DFT results

At the r²SCAN level, the 193Ir nuclear gamma resonance (NGR) spectrum of Co1 Ge2 Ir1 La1 (I4̄m2) shows an iridium quadrupole splitting Δ of -0.25 mm/s, a principal component of the electric field gradient at the iridium site of -1.61 ×10²¹ V/m² and an EFG asymmetry parameter η at the Ir site of 0.03. According to r²SCAN, the 193Ir nuclear gamma resonance (NGR) spectrum of Ir2 Mn1 Y2 (Immm) has an iridium quadrupole splitting Δ of -4.89 mm/s, a principal component of the electric field gradient at the iridium site of -29.9 ×10²¹ V/m² and an EFG asymmetry parameter η at the Ir site of 0.61. At the r²SCAN level, the 193Ir nuclear gamma resonance (NGR) spectrum of Ga1 Ir1 Rh1 Zr1 (I4̄m2) shows an iridium quadrupole splitting Δ of 1.42 mm/s, a principal component of the electric field gradient at the iridium site of 9.19 ×10²¹ V/m² and an EFG asymmetry parameter η at the Ir site of 0.00. At the r²SCAN level, the 197Au nuclear gamma resonance (NGR) spectrum of Au2 Cu4 Ni3 (C2/m) shows a gold quadrupole splitting Δ of -0.37 mm/s, a principal component of the electric field gradient at the gold site of -3.20 ×10²¹ V/m² and an EFG asymmetry parameter η at the Au site of 0.75. At the r²SCAN level, the 193Ir nuclear gamma resonance (NGR) spectrum of Co1 Ir1 Mg1 Ta1 (F4̄3m) shows an iridium quadrupole splitting Δ of -0.14 mm/s, a principal component of the electric field gradient at the iridium site of -0.93 ×10²¹ V/m² and an EFG asymmetry parameter η at the Ir site of 0.00. According to r²SCAN, the 197Au nuclear gamma resonance (NGR) spectrum of Ag1 Au1 Pd2 Sc4 (R3̄m) has a gold quadrupole splitting Δ of 0.28 mm/s, a principal component of the electric field gradient at the gold site of 2.64 ×10²¹ V/m² and an EFG asymmetry parameter η at the Au site of 0.00. According to r2SCAN+rVV10, the 197Au nuclear gamma resonance (NGR) spectrum of Au1 Cu1 Na2 Te2 (P6̄m2) has a gold quadrupole splitting Δ of 4.20 mm/s, a principal component of the electric field gradient at the gold site of 39.6 ×10²¹ V/m² and an EFG asymmetry parameter η at the Au site of 0.00. At the r²SCAN level, the 193Ir nuclear gamma resonance (NGR) spectrum of Ga3 Ir1 Mg2 (P6₃/mmc) shows an iridium quadrupole splitting Δ of -1.76 mm/s, a principal component of the electric field gradient at the iridium site of -11.4 ×10²¹ V/m² and an EFG asymmetry parameter η at the Ir site of 0.00.